Simulation summary

r²SCAN gives a complex of carbon on the oxygen site and silicon on the hafnium site in monoclinic hafnium dioxide (oxygen site having 4 hafnium neighbours, mean distance 2.20 Å, excess of spin-up over spin-down worth 0 μB at charge +2 and 1 μB at charge +1, charge +2 relaxed to a metastable form) (remark: it has rearranged away from the named sites; one charge is never the lowest (negative U); such energies were too low in their lab check) a vertical emission energy if radiative (electron capture at charge +2) of 1.82 eV and a vertical photoionization energy (electron release from charge +1) of 4.16 eV.
r²SCAN gives silver on the silicon site in α-quartz silicon dioxide (N↑ − N↓ equivalent to 2 μB at q = +1 and 1 μB at q = 0) (remark: the same atoms are lower as another defect; one charge would lose its carrier to a band; such energies were too low in their lab check) a vertical emission energy if radiative (electron capture at charge +1) of 5.97 eV and a vertical photoionization energy (hole release from charge +1) of 0.64 eV.
HISS gives Ni on La's site in hexagonal La2O3 [P-3m1] (net spin 4 μB at charge +1 and 3 μB at charge 0) (remark: the same atoms are lower as another defect; the host also self-traps holes; such values missed their lab check) a vertical emission energy if radiative (hole capture at charge 0) of 0.11 eV and a vertical photoionization energy (hole release from charge +1) of 2.50 eV.
HSE06 predicts that a complex of tin on the gallium site and a missing gallium atom in zinc-blende gallium(III) arsenide [F-43m] (N↑ − N↓ equivalent to 2 μB at q = 0 and 1 μB at q = -1) (remark: such energies were too low in their lab check) has a vertical emission energy if radiative (electron capture at charge 0) of 0.91 eV, a vertical photoionization energy (electron release from charge -1) of 1.17 eV, a vertical emission energy if radiative (hole capture at charge -1) of 0.17 eV and a vertical photoionization energy (hole release from charge 0) of 0.44 eV.